Simulation summary

VGa₃ (I4/mmm), point defect Al_Ga (site 2 of 2), 1 in 27 / HSE06 / energy of substitution -0.3 eV
Ca₇CuPt₂O₁₂ (C2), point defect Bi_Pt, 1 in 4 / PBEsol / total spin magnetic moment of the cell 1 μ_B / largest single-site spin moment (m_max) 0.539 μ_B
Ba₂NiF₆ (P-3m1) / WC / total magnetic moment per atom 0.2 μB/atom
Cs₂NiPdC₄N₄Br₂ (I4/mmm) / SevenNet-0 (machine-learned potential) / maximum phonon frequency at Γ (simulation cell) 2244 cm-1 / E_mix (ref. CsNiC₂N₂Br and CsPdC₂N₂Br, both I4/mmm) -29.90 meV atom⁻¹